DFT results

## polar Pca2₁ ZrO$_{2}$ with cation-site fractions of 6.25% Y and 6.25% Ta, (001) thin film under 0% epitaxial strain, equal biaxial, one Zr$_{28}$Y$_{2}$Ta$_{2}$O$_{64}$ SQS supercell, single-domain, Cartesian 1 along the longest lattice vector of the polar cell, 3 along +P with fluorite as the zero of polarization
LDA results
remark: not checked against measurements
elastic stiffness constant C$_{44}$: 85 GPa
elastic stiffness constant C$_{55}$: 91 GPa
elastic stiffness constant C$_{66}$: 128 GPa

## gas-phase DEA reaction CF$_{3}$Cl + e⁻ → CF$_{2}$Cl + F⁻
CCSD(T)//ωB97X-D3(BJ) results
remark: not checked against measurements
reaction threshold energy from thermochemistry at 0 K: 1.91 eV

## Si vacancy on the Si termination of C54-phase TiSi$_{2}$(111), top atoms shifted to the lowest form found in the cut's own cell, with a the shortest axis and c the longest
PBEsol + transition-state theory with r2SCAN vibrations results
remark: the same calculation in r2SCAN missed its lab check on pure metals' adatoms; its lowest form is 2 × Si vacancy plus Si adatom; a lower path may exist; a lower form of the defect may exist; the path runs obliquely to this direction
log10 of the surface-defect hopping diffusivity in cm²/s at 300 °C, parallel to [$\bar{1}$10]: -9.7
log10 of the surface mass-transport diffusivity δD (cm³/s) at 100 °C along [$\bar{1}$10], stoichiometric crystal: -29.1
log10 of the surface mass-transport diffusivity δD (cm³/s) at 300 °C along [$\bar{1}$10], stoichiometric crystal: -22.6
log10 of the surface mass-transport diffusivity δD (cm³/s) at 400 °C along [$\bar{1}$10], stoichiometric crystal: -20.8

## homoepitaxial Rh adatom on fcc Rh(210), bigger slab supercell, 180 atomic sites, without reconstruction
RPBE results
remark: the same calculation in r2SCAN missed its lab check; this ideal face wouldn't be stable in equilibrium
migration barrier parallel to [001]: 1.22 eV
migration barrier perpendicular to [001]: 1.22 eV

## AlMe3 adsorbed on bare Ni(100), undissociated, 1.04 molecules/nm²
r2SCAN+rVV10 results
remark: at best metastable, as a reacted form is lower in r2SCAN+rVV10
net QTAIM charge of the adsorbate: 0.34 e
change in work function on adsorption (ΔΦ): -0.93 eV
size of the Hirshfeld-partitioned spin moment on the adsorbed species: 0.08 μ_B

## the C40 NbSi2(0001) / 6.7 O atoms per nm² / C40 NbSi2(0001) junction, listed from the bottom up, close-packed rows parallel
r2SCAN + Landauer transport results
remark: this method missed its lab check on sharp joins of pure metals; an idealized interface; may not be converged; it has moments that may be an artifact
AR: 7.25 fΩ m²
mean electron reflectivity: 71.5 %
ballistic Landauer conductance per unit area: 0.09856 ×10¹⁵ S/m²

## gaseous [AlH2Cl]2
PBE0-D3(BJ) results
shortest Al-H distance, centre to ligand: 1.563 angstrom
largest Al-H separation between central Al and a ligand H: 1.734 angstrom
shortest Al-Cl distance, centre to ligand: 2.093 angstrom
largest Al-Cl separation between central Al and a ligand Cl: 2.307 angstrom
IAO partial charge of the central Al atom: 0.84 e
QTAIM charge on the central Al: 2.33 e

## [1$\bar{1}$00](1 1 $\bar{2}$ 12) symmetric tilt GB (tilt axis, then GB plane) in hcp Ru
r2SCAN + Landauer transport results
remark: this method missed its lab check; may not be converged
AR: 0.674 fΩ m²
mean electron reflectivity: 53.8 %
ballistic Landauer conductance per unit area: 0.7981 ×10¹⁵ S/m²

## amorphous indium gallium zinc oxide with an atomic ratio of In:Ga:Zn = 1:1:4, Zn atom (with a share of the trapped electrons; neighbours O at 1.92, 1.98 and 2.05 Å; nearest metal In at 2.58 Å; 2.47 Å from the defect) at interstitial H (charge -1; as a hydroxyl; nearest metals Zn at 2.4 Å, Zn at 2.5 Å, Ga at 2.5 Å, Ga at 2.8 Å and In at 3.2 Å)
LAK on r2SCAN geometries results
remark: such values missed their lab check; a learned potential made the glass; it may ionize in a larger cell; metals trap two of the electrons, and in HSE06 such forms are almost never as stable as charge +1; includes a lasting rearrangement of the glass
⁶⁷Zn quadrupole coupling C_Q (eQV_zz/h): 15.1 MHz
η$_{Q}$: 0.62

## InGaZnO$_{4}$ in the amorphous state, O atom (bonded to 2 In and 1 Ga; 3.07 Å from the defect) at an O vacancy (charge 0; the missing O was bonded to 1 In, 1 Ga and 1 Zn; nearest metals In at 1.6 Å, Ga at 1.7 Å, Zn at 2.2 Å, Zn at 3.0 Å and Ga at 3.6 Å)
LAK on r2SCAN geometries results
remark: such values missed their lab check; a learned potential made the glass
¹⁷O quadrupolar coupling constant C_Q: 4.51 MHz

## polar orthorhombic (Pca21) Hf0.5Zr0.5O2 with Ga on 6.25% of the cation sites and compensating vacancies on 1.56% of the O sites, (001) film at -2% biaxial strain, one quasi-random Hf15Zr15Ga2O63 cell, single domain, axis 1 the long one and 3 along the polarization as counted from fluorite
r2SCAN+rVV10 results
remark: not checked against measurements
elastic stiffness constant C$_{44}$: 80 GPa
elastic stiffness constant C$_{55}$: 82 GPa
elastic stiffness constant C$_{66}$: 128 GPa

## the reaction CH3CH2CH3* → CH3CH2CH2* + H* on Mo(110)
rev-vdW-DF2 results
remark: not checked against measurements
reaction energy at infinite separation of the adsorbed species: -0.77 eV

## tetragonal (P42/nmc) ZrO2 with Gd on 6.25% of the cation sites and compensating vacancies on 1.56% of the O sites, clamped to the polar phase's (001) plane at +1% biaxial strain, in its own lowest orientation, one quasi-random Zr30Gd2O63 cell
r2SCAN+rVV10 results
mean Born charge of gadolinium: 4.05 e
mean Born charge of zirconium: 5.38 e
mean Born charge of oxygen: -2.69 e

## the asymmetric 61.9° grain boundary (1 -5 5)/(-7 -1 1) (Σ17) in fluorite PtAl2
PBEsol results
remark: not checked against measurements; may depend on the cell's size
grain boundary energy per unit area: 0.63 J/m^2

## tetragonal polymorph of HfO$_{2}$ (P42/nmc) with silicon replacing 6.25% of the host cations, on a (001) polar-phase template at -2% epitaxial strain, in its own energetically favored orientation, one Hf$_{30}$Si$_{2}$O$_{64}$ quasirandom configuration
PBEsol results
remark: the same calculation in r2SCAN+rVV10 missed its lab check; the tetragonal cell is distorted, and is tetragonal only on average
relative energy (polar Pca2_1 film = 0): -25.3 meV per formula unit

## clean (110) surface of tungsten in comparison with amorphous HfO$_{2}$ bearing 6.7 OH per square nanometer, initial uptake of tetrakis(dimethylamido)hafnium after the inhibitor butanal (100 Pa; a layer with a one-molecule gap in each cell wherever it stays), gas-phase precursor at a pressure of 10 Pa
transition-state theory on r2SCAN+rVV10 (no better than guessing on published processes) results
remark: this method missed its lab check on sticking probabilities; first steps on ideal surfaces, not a film's selectivity; one patch of a glass that a learned potential made; the limits are for a further step that takes 1 s or no time; this approach missed its lab check on selectivity; uptake on HfO2 is rough; uptake on W(110) may be too high
lower limit of log10 r$_{uptake}$(W(110)) − log10 r$_{uptake}$(HfO$_{2}$) at 150 °C: -4.1
lower limit of log10 r$_{uptake}$(W(110)) − log10 r$_{uptake}$(HfO$_{2}$) at 250 °C: -5.4
lower limit of log10 r$_{uptake}$(W(110)) − log10 r$_{uptake}$(HfO$_{2}$) at 350 °C: -6.2
upper limit of log10 of the uptake rate on W(110) over that on HfO$_{2}$ at 150 °C: -1.2
upper limit of log10 of the uptake rate on W(110) over that on HfO$_{2}$ at 250 °C: -3.0
upper limit of log10 of the uptake rate on W(110) over that on HfO$_{2}$ at 350 °C: -4.3

## diamond cubic Si [Fd$\bar{3}$m, #227], substitutional Cu impurity, charge +1, spin 1, about C3v symmetry, nucleus: Si with 4 Si at 2.36 Å, 7.7 Å from the atom with the most spin, mean of 6 alike
PBEsol on HSE06 geometries results
remark: the ground state is unsure; the isotropic part lacks core polarization
²⁹Si isotropic hyperfine coupling constant: -2.00 MHz
²⁹Si anisotropic HFCC A$_{aniso}$ (A∥ = A$_{iso}$ + 2A_aniso): -1.00 MHz

## gas-phase reaction RhCp(C2H4)(CO) → RhCp(CO) + C2H4
PBE0-D3(BJ) results
d(Rh-C) to the leaving ligand in the reactant: 2.116 angstrom
sum of Wiberg-Mayer bond orders to the leaving ligand: 1.07
Bader charge of the leaving ligand in the reactant: -0.11 e
vertical electronic dissociation energy (unrelaxed fragments): 268 kJ mol⁻¹

## reaction RhCl(CO)$_{2}$(g) + Si$_{2}$H$_{6}$(g) → Rh(SiH$_{3}$)(CO)$_{2}$(g) + SiH$_{3}$Cl(g)
PBE0-D3(BJ)//ωB97X-D3(BJ) results
remark: not checked against measurements
H(products) − H(reactants) at 298 K: -53.0 kJ mol⁻¹

## In_Ni defect 0.5 Å beneath the Ni/Si-terminated (111) surface of NiSi, b < a < c setting
rev-vdW-DF2 results
remark: this method missed its lab check on pure metals; a host atom moved far off its site
reaction energy for substituting In for Ni, consuming InH$_{3}$(g) and releasing 3/2 H$_{2}$(g) and ferromagnetic Ni(s): -1.49 eV

## SiH(NMe2)3 adsorbed on hydroxylated monoclinic ZrO2(-111), with 4.5 bridging OH per nm², coverage 0.75 per nm², intact
r2SCAN+rVV10 results
remark: a bond of the surface opens
d$_{min}$(N_ads-Zr_surf): 2.60 angstrom
largest adsorption-induced change in Si-N bond length: 0.071 angstrom
largest adsorption-induced change in C-N bond length: 0.043 angstrom
largest adsorption-induced change in Si-H bond length: -0.016 angstrom

## gas-phase dissociative ionization e⁻ + CF3CF2CHF2 → n-C3F7 + H⁺ + 2 e⁻, parent molecule: 1,1,1,2,2,3,3-heptafluoropropane
B2GP-PLYP-D3(BJ)//ωB97X-D3(BJ) results
remark: this method's mean absolute error is over its lab check's limit
reaction threshold energy from thermochemistry at 0 K: 17.83 eV

## isolated neutral Ag–Pt diatomic system, lowest electronic state found, relative to the separated-atom limit
scalar-relativistic CCSD(T) results
remark: not checked against measurements; lacks spin-orbit coupling, which matters here
pair interaction energy at an interatomic distance of 1.8 Å: 6.188 eV
pair interaction energy at an interatomic distance of 2 Å: 0.896 eV
pair interaction energy at an interatomic distance of 2.2 Å: -1.232 eV
pair interaction energy at an interatomic distance of 2.4 Å: -2.047 eV

## bare monoclinic HfO2(-111), ordered monolayer of the phosphonic acid C10H6F17O3P (R-PO(OH)2 → RPO3H* + H*, R = 1H,1H,2H,2H-perfluorodecyl, H* on a surface anion), 2.29 molecules per nm², 1 per cell
BEEF-vdW on rev-vdW-DF2 geometries results
remark: this kind of calculation missed its lab check; such changes were mostly too negative; protons moved, so the layer isn't quite the equation's product
ΔΦ (vacuum level shift, no band bending): 0.09 eV

## gas-phase reaction PH2(OH) → PH2 + OH
PBE0-D3(BJ) results
d(P-O) to the leaving ligand in the reactant: 1.657 angstrom
sum of Wiberg-Mayer bond orders to the leaving ligand: 0.85
relaxed force constant of the breaking bond: 416 N/m
Bader charge of the leaving ligand in the reactant: -0.75 e
vertical electronic dissociation energy (unrelaxed fragments): 378 kJ mol⁻¹

## wurtzite GaN(0001) sandwiched between short-circuited W-terminated WN(0001) electrodes, 8 cation planes thick, NiAs-type WN strained to fit the film, single domain, planes counted from the interface that the polarization points away from
r2SCAN+rVV10 results
remark: not checked against measurements; an interface reacted
local cation–anion polar displacement normal to the interface at cation plane 1: 0.70 angstrom
local cation–anion polar displacement normal to the interface at cation plane 2: 0.65 angstrom
local cation–anion polar displacement normal to the interface at cation plane 3: 0.65 angstrom
local cation–anion polar displacement normal to the interface at cation plane 4: 0.65 angstrom
local cation–anion polar displacement normal to the interface at cation plane 5: 0.65 angstrom
local cation–anion polar displacement normal to the interface at cation plane 6: 0.65 angstrom

## gas-phase reaction BiMe2(OH) → BiMe2 + OH
CCSD(T)//PBE0-D3(BJ) results
remark: not checked against measurements
BDE_298: 304.8 kJ mol⁻¹

## gas-phase ion-pair formation e⁻ + Ti(OMe)2 → Ti(OMe)⁺ + OCH3⁻ + e⁻
PBE0-D3(BJ)//ωB97X-D3(BJ) results
remark: not checked against measurements
reaction threshold energy from thermochemistry at 0 K: 9.50 eV

## H$_{3}$PO$_{4}$ + Si$_{2}$H$_{6}$ → P(O)(OH)$_{2}$(OSiH$_{3}$) + SiH$_{4}$ (in water), non-ionized species at 1 mol·L⁻¹ in pure water, solvent not modeled explicitly
LC-ωPBE-D3(BJ)/SMD//B3LYP-D4 results
remark: checked against only a few measurements
reaction free energy at 25 °C: -69.9 kJ mol⁻¹

## Ge-substituted InAs (F-43m, 3.12% Ge occupancy on the As site, 5.6×10²⁰ cm⁻³), periodically repeated neutral impurity, at the pure host's r2SCAN+rVV10 lattice constants, SOC not included
r²SCAN results
remark: not checked against measurements
depth of the Fermi level below the VBM: 0.168 eV
conduction band minimum relative to the Fermi level: 0.271 eV

## LaCl3(10-10), reaction La* + THF(g) → La(THF)* at a top La atom (originally bonded to 8 Cl), 1.96 nm² cell
rev-vdW-DF2//r2SCAN+rVV10 results
remark: not checked against measurements
ΔE$_{rxn}$ for the ligand-uptake step: -1.14 eV

## Al-site Ga near the a-Al$_{2}$O$_{3}$/a-InGaZn$_{4}$O$_{7}$ interface, layer: amorphous Al$_{2}$O$_{3}$, distance from interface 1: 2.0 Å, bonded atoms: 4 O
HSE06 results
remark: one site in one model; shallow levels aren't counted
stable charge q between the valence and conduction band edges of a-InGaZn$_{4}$O$_{7}$: 0.00 e